Computed values

Formula	Space group	System	Theory	Remark	Result
InP	-	nearest-neighbor Be_{In}–Sn_{In} pair, charge 0, Cs symmetry, local vibrational mode: the 6th highest of 6, in a phonon gap	r2SCAN meta-GGA	its lab check passed, but had no case like this	harmonic wavenumber 239 cm-1
uncovered (111) face of iridium	-	band of the skeletal bend at CH bonded to two C and Ir (mixed with the Ir-C stretch of CH bonded to two C and Ir; the 2nd highest in wavenumber of 4 such; one mode per cell) at the reacting site after the step RuCp2 → Ru(C5H5)* + C5H5*, 1.0 nm² surface cell	GGA-PBEsol	such values missed their lab check in r2SCAN+rVV10; the product may have lower forms	harmonic wavenumber 634 cm-1
hydroxylated α-cristobalite SiO2(101) (single silanols, 4.9 OH/nm²)	-	band of the rock of CH2 bonded to C and N (mixed with the rock of CH3 bonded to C; the lower in wavenumber of 2 such; 2 modes per cell) at the reacting site after the step O-SiMe3* + SiH2(NEt2)2 → O-SiH2(NEt2)* + SiMe3(NEt2) (earlier: SiMe3(NMe2) binds at O-H and loses NMe2 as HNMe2), 1.6 nm² surface cell	rev-vdW-DF2	such values missed their lab check in r2SCAN+rVV10; the product may have lower forms	harmonic wavenumber (intensity-weighted mean) 766 cm-1
p(2×2) asymmetric-dimer phase of bare Si(100)	-	band of the C-H stretch of CH3 bonded to N (the lower in wavenumber of 2 such; one mode per cell) at the reacting site after the step HfCp(NMe2)3 → Hf(C5H5)(NMe2)2* + NMe2*, 1.2 nm² surface cell	GGA-PBEsol	the product may have lower forms	harmonic wavenumber 2835 cm-1
amorphous HfO2 with 6.7 OH per nm²	-	band of the bend of OH bonded to two Hf (the highest in wavenumber of 4 such; one mode per cell) at the reacting site after the step O-H* + HfCl4 → O-HfCl3* + HCl, 1.2 nm² cell	GGA-PBEsol	such values missed their lab check in r2SCAN+rVV10; one small patch, and a learned potential made the glass; the product may have lower forms	harmonic wavenumber 867 cm-1
amorphous InGaZnO4 with a surface OH density of 6.9 nm⁻²	-	band of the Si-O stretch of OH bonded to Ga and Si (one mode per cell) at the reacting site after the step O-SiH2(NHtBu)* + H2O → O-SiH2(OH)* + tBuNH2 (earlier: SiH2(NHtBu)2 binds at O-H and loses NHtBu as tBuNH2), 1.2 nm² surface cell	GGA-PBEsol	such values missed their lab check in r2SCAN+rVV10; one small patch, and a learned potential made the glass; the product may have lower forms	harmonic wavenumber 795 cm-1
uncovered (0001) face of ruthenium	-	band of the symmetric Si-Cl stretch of Cl bonded to Ru and Si (mixed with the Ru-Si stretch of Si bonded to three Cl and Ru; one mode per cell) at the reacting site after the step SiCl4 → SiCl3* + Cl*, 1.0 nm² surface cell	GGA-PBEsol	such values missed their lab check in r2SCAN+rVV10; the product may have lower forms	harmonic wavenumber 401 cm-1
β-Si3N4(0001) with 6.0 NH2 and 6.0 NH per nm²	-	band of the bend of NH bonded to Ru and Si (the lower in wavenumber of 2 such; one mode per cell) at the reacting site after the step N-H* + RuCp2 → N-Ru(C5H5)* + CpH, 1.5 nm² cell	rev-vdW-DF2	such values missed their lab check in r2SCAN+rVV10; the product may have lower forms; less sure, as it couples to atoms that were held	harmonic wavenumber 701 cm-1
CdTe	-	nearest-neighbor Cl_{Te}–H_{i} pair, charge 0, Cs symmetry, local vibrational mode: the 2nd highest of 4, a bend or wag of H across its bonds to Cd and Cd	RPBE at r²SCAN's lattice	-	harmonic wavenumber (64-site cell, one k-point) 569 cm-1
rutile GeO2	P42/mnm, No. 136	nearest-neighbor N_{O}–H_{i} pair, charge 0, Cs symmetry, local vibrational mode: the 2nd highest of 3, a bend or wag of H across its bond to N	RPBE at r²SCAN's lattice	-	harmonic wavenumber 1327 cm-1
GaAs	-	nearest-neighbor Ga_{As}–Li_{i} pair, charge -1, C3v symmetry, local vibrational mode: the 2nd highest of 3, 2-fold degenerate	HSE06 at r²SCAN's lattice	-	harmonic wavenumber (64-site cell, one k-point) 337 cm-1
A-type La2O3	-	nearest-neighbor Si_{La}–H_{i} pair, charge 0, Cs symmetry, local vibrational mode: the 2nd highest of 7	RPBE at r²SCAN's lattice	-	harmonic wavenumber (70-site cell, one k-point) 881 cm-1